- NbIr (Pmma), (100) surface plane, film thickness 6.8 Å: r2SCAN mean nearest-neighbour (NN) spacing 2.692 Å, slab thickness between the outermost nuclei 4.444 Å, min. internuclear distance 2.681 Å
- ScPt3Ga3 (R-3), (10-11) surface plane, film thickness 11.0 Å: r2SCAN mean nearest-neighbour (NN) spacing 2.528 Å, slab thickness between the outermost nuclei 9.992 Å, min. internuclear distance 2.469 Å
- LaPd2GaGe (P4/nmm), (100) surface, 8.6 Å film: r2SCAN mean nearest-neighbour (NN) spacing 2.623 Å, slab thickness between the outermost nuclei 6.647 Å, min. internuclear distance 2.451 Å
- HfZr2Ga2 (P4/mbm), (100) surface plane, film thickness 10.8 Å: r2SCAN mean nearest-neighbour (NN) spacing 2.711 Å, slab thickness between the outermost nuclei 9.550 Å, min. internuclear distance 2.558 Å
- CaLa2Te3 (P-3m1), (10-10) surface, 15.5 Å film: r2SCAN mean nearest-neighbour (NN) spacing 3.134 Å, slab thickness between the outermost nuclei 14.31 Å, min. internuclear distance 3.024 Å
- ScHfIrCu (F-43m), (110) surface plane, film thickness 6.8 Å: r2SCAN mean nearest-neighbour (NN) spacing 2.701 Å, slab thickness between the outermost nuclei 4.814 Å, min. internuclear distance 2.577 Å
- HfTiTa2Ge2 (I4mm), (100) surface, 5.7 Å film: r2SCAN mean nearest-neighbour (NN) spacing 2.692 Å, slab thickness between the outermost nuclei 3.954 Å, min. internuclear distance 2.551 Å
- Mg3Ge2 (P43212), (100) surface plane, film thickness 8.0 Å: PBEsol mean nearest-neighbour (NN) spacing 2.695 Å, slab thickness between the outermost nuclei 7.677 Å, min. internuclear distance 2.587 Å
- Sr2Ag (C2/m), (010) surface plane, film thickness 8.6 Å: PBEsol mean nearest-neighbour (NN) spacing 3.077 Å, slab thickness between the outermost nuclei 6.607 Å, min. internuclear distance 2.852 Å
- Sc2CuGa3 (P3m1), (11-20) surface plane, film thickness 10.5 Å: r2SCAN mean nearest-neighbour (NN) spacing 2.584 Å, slab thickness between the outermost nuclei 8.890 Å, min. internuclear distance 2.444 Å
- PtNi2CuAl2 (P4mm), (110) surface plane, film thickness 4.1 Å: r2SCAN mean nearest-neighbour (NN) spacing 2.427 Å, slab thickness between the outermost nuclei 2.383 Å, min. internuclear distance 2.372 Å
- Nb8W2Mo (C2/m), (110) surface plane, film thickness 8.5 Å: PBEsol mean nearest-neighbour (NN) spacing 2.657 Å, slab thickness between the outermost nuclei 7.686 Å, min. internuclear distance 2.581 Å
- BaCuSe2 (P4/nmm), (001) surface, 9.4 Å film: r2SCAN mean nearest-neighbour (NN) spacing 2.662 Å, slab thickness between the outermost nuclei 6.804 Å, min. internuclear distance 2.387 Å
- dihafnium sulfide (Hf2S) (P-3m1), (11-20) surface plane, film thickness 8.5 Å: r2SCAN mean nearest-neighbour (NN) spacing 2.541 Å, slab thickness between the outermost nuclei 7.346 Å, min. internuclear distance 2.490 Å
- Ta4SnC2As (P-6m2), (11-20) surface plane, film thickness 8.1 Å: r2SCAN mean nearest-neighbour (NN) spacing 2.292 Å, slab thickness between the outermost nuclei 7.361 Å, min. internuclear distance 2.083 Å
- HfAuZn4 (P6/mmm), (11-20) surface, 6.4 Å film: r2SCAN mean nearest-neighbour (NN) spacing 2.638 Å, slab thickness between the outermost nuclei 4.611 Å, min. internuclear distance 2.561 Å
- HfNb2MoC4 (C2/m), (010) surface plane, film thickness 7.9 Å: r2SCAN mean nearest-neighbour (NN) spacing 2.115 Å, slab thickness between the outermost nuclei 6.371 Å, min. internuclear distance 2.016 Å
- Ir2Rh, slab cut parallel to the (001) plane, ≈11 Å thick, Rh → Co substitution at the outermost Rh sites: PBEsol mean nearest-neighbour (NN) spacing 2.593 Å, z_max − z_min of the atomic positions 9.287 Å, shortest interatomic distance between a substituted site and the remainder of the film 2.522 Å
- B2CS (I-42d), (110) surface plane, film thickness 10.2 Å: HSE06 mean nearest-neighbour (NN) spacing 1.657 Å, slab thickness between the outermost nuclei 9.236 Å, min. internuclear distance 1.465 Å
- Ti3VC2Sb2 (P3m1), (11-20) surface, 6.4 Å film: r2SCAN mean nearest-neighbour (NN) spacing 2.202 Å, slab thickness between the outermost nuclei 5.652 Å, min. internuclear distance 1.934 Å
- strontium pyroniobate (Sr2Nb2O7) (C2/m), (110) surface plane, film thickness 5.6 Å: HSE06 mean nearest-neighbour (NN) spacing 1.938 Å, slab thickness between the outermost nuclei 4.606 Å, min. internuclear distance 1.806 Å
- Ti3Ir2Pt, (101) film, about 11 Å thick ({301} on the underlying tetragonal axes), with Rh for the outermost Ir: PBEsol mean nearest-neighbour (NN) spacing 2.588 Å, z_max − z_min of the atomic positions 9.909 Å, shortest interatomic distance between a substituted site and the remainder of the film 2.504 Å
- NbRu3, (0001) film, about 9 Å thick, with Cu for the outermost Ru: PBEsol mean nearest-neighbour (NN) spacing 2.548 Å, z_max − z_min of the atomic positions 6.370 Å, shortest interatomic distance between a substituted site and the remainder of the film 2.613 Å
- Nb2BAs (P63/mmc), (11-20) surface plane, film thickness 6.7 Å: r2SCAN mean nearest-neighbour (NN) spacing 2.306 Å, slab thickness between the outermost nuclei 5.584 Å, min. internuclear distance 2.193 Å